Calculated properties

Within r²SCAN, wurtzite GeC (space group P63mc) is found to have a bulk modulus K of 188 GPa. ordered Ba0.5Sr0.5Cl2 (space group R-3m, no. 166) was studied in vdW-DF3-opt1, where its bulk modulus K equals 37 GPa. Within PET-OMAD-S (machine-learned potential), β-TeO3 (under 6 GPa pressure) is found to have a bulk modulus K of 124 GPa. Within SevenNet-l3i5 (machine-learned potential), AlGe2Sb (space group I-42d, no. 122) is found to have a bulk modulus K of 60 GPa. OsBeGe (space group I4mm, no. 107) was studied in MACE-MPA-0 (machine-learned potential), where its bulk modulus K equals 255 GPa. Within PBEsol, AuPt2Ba3As3 (space group R32, no. 155) is found to have a bulk modulus K of 69 GPa. Within PBEsol, ordered Cd0.75Hg0.25S0.5Te0.5 (space group P3m1, no. 156) is found to have a bulk modulus K of 48 GPa. Within PET-OMat-S (machine-learned potential), PbSn2Pt3 (space group R32, no. 155) is found to have a bulk modulus K of 104 GPa. ordered YTlS0.5Se1.5 (space group P3m1, no. 156) was studied in PET-OMAD-S (machine-learned potential), where its bulk modulus K equals 44 GPa. SrAs2 (space group P2_1/m, no. 11) was studied in PBEsol, where its bulk modulus K equals 46 GPa. Cu4Au (space group I4/m, no. 87) was studied in PET-OMat-S (machine-learned potential), where its bulk modulus K equals 140 GPa. Within PBEsol, InTi2O (space group P6_3/mmc, no. 194) is found to have a bulk modulus K of 143 GPa. Within PBEsol, FeW2B2 (space group Immm, no. 71) is found to have a bulk modulus K of 364 GPa. AlCdZnNaSe3S (space group P1, no. 1) was studied in HSE06, where its bulk modulus K equals 48 GPa. Mo5NbTa2 (space group C2/m, no. 12) was studied in PBEsol, where its bulk modulus K equals 249 GPa. Within PET-OMat-S (machine-learned potential), AlGaInSb3 (space group P3m1, no. 156) is found to have a bulk modulus K of 42 GPa. ScInAuAl (space group Pmmm) was studied in PET-MAD-S 1.6 (machine-learned potential), where its bulk modulus K equals 84 GPa. Within PET-OMat-S (machine-learned potential), AlAgAuY (space group F-43m, no. 216) is found to have a bulk modulus K of 92 GPa. CsNa2InCl6 (space group R3) was studied in PBEsol, where its bulk modulus K equals 15 GPa. ordered Cs0.5Rb0.5K2TeH (space group I4/mmm, no. 139) was studied in PBEsol, where its bulk modulus K equals 16 GPa. Within PET-MAD-S 1.6 (machine-learned potential), Ga3CuAs2Te2 (space group P-4m2, no. 115) is found to have a bulk modulus K of 56 GPa. Within GFN1-xTB (tight binding), ordered GaP0.5As0.25Sb0.25 (space group P-4m2, no. 115) is found to have a bulk modulus K of 63 GPa. Within PET-OMAD-S (machine-learned potential), AgYBaSTe2 (space group Cmcm, no. 63) is found to have a bulk modulus K of 44 GPa. Within PBEsol, Na3CrMo2O6 (space group C2/m) (remark: not the ground state) is found to have a bulk modulus K of 145 GPa.